DFT (r2SCAN) gives a CoAgF6(010) slab [#2] an ionisation energy of 8.86 eV.
DFT (r2SCAN) predicts that the (110) surface of Ga2GeTe [I-42d] has an ionisation energy of 4.81 eV.
r²SCAN+rVV10 predicts that a CuNa2As(100) slab [#63] has an ionisation energy of 2.40 eV.
r²SCAN+U+rVV10 gives a Ti2Sc2O7(221) slab [#15] an ionisation energy of 6.81 eV.
r²SCAN+rVV10 gives a Be2TeSe(112) slab [#115] an ionisation energy of 5.75 eV.
DFT (r2SCAN) predicts that the (111) surface of Cd2FeSbO6 [P21/c] has an ionisation energy of 6.11 eV.
DFT (r2SCAN) gives the (110) surface of AuSc3O6 [P-1] an ionisation energy of 6.68 eV.
DFT (r2SCAN) gives a ZrPbO4(001) slab [#88] an ionisation energy of 7.46 eV.
r²SCAN+rVV10 predicts that the (110) surface of chalcopyrite MgSiP2 [I-42d] has an ionisation energy of 5.66 eV.
r²SCAN+rVV10 gives a CdBaAsF(102) slab [#129] an ionisation energy of 3.51 eV.
DFT (r2SCAN) predicts that a V2CuO6(101) slab [#2] has an ionisation energy of 7.41 eV.
r²SCAN+U predicts that a Co2ZnO4(100) slab [#227] (spin polarisation off) has an ionisation energy of 5.25 eV.
r²SCAN+rVV10 predicts that a MgSrBaP2(130) slab [#36] has an ionisation energy of 3.15 eV.
DFT (r2SCAN) predicts that a Nb2BaO6(100) slab [#51] has an ionisation energy of 6.08 eV.
DFT (r2SCAN) predicts that a GeS2(100) slab [#227] has an ionisation energy of 6.28 eV.
r²SCAN+D4 predicts that a 1T-PtS2(0001) slab has an ionisation energy of 5.92 eV.
r²SCAN+rVV10 predicts that the (100) surface of TlBiP2Se6 [P21/c] has an ionisation energy of 5.74 eV.
r²SCAN+rVV10 predicts that a Sn3SrSe4(01-18) slab [#166] has an ionisation energy of 4.33 eV.
DFT (r2SCAN) gives the (101) surface of PtSe [P42/mmc] an ionisation energy of 5.41 eV.
r²SCAN+rVV10 predicts that the (110) surface of zinc-blende MgSe [F-43m] has an ionisation energy of 6.47 eV.
r²SCAN+rVV10 predicts that the (010) surface of Cs2CaSe2 [Ibam] has an ionisation energy of 3.78 eV.
DFT (r2SCAN) predicts that an InMg2PN4(010) slab [#31] has an ionisation energy of 4.29 eV.
r²SCAN+rVV10 predicts that a Be2CdHgS4(102) slab [#121] has an ionisation energy of 6.10 eV.
r²SCAN+rVV10 predicts that a GaInS3(11-20) slab [#169] has an ionisation energy of 6.42 eV.